a single Ta adatom on Rh(100) | r2SCAN+rVV10 (remark: the program warned about an electronic state) | distance to the nearest Rh atom (at the easiest hop's saddle) 2.22 Å | height above the clean surface's outermost atom (at the easiest hop's saddle) 1.70 Å | Bader charge (at the easiest hop's saddle) 1.02 e | magnitude of its Hirshfeld spin moment (at the easiest hop's saddle) 0.00 μB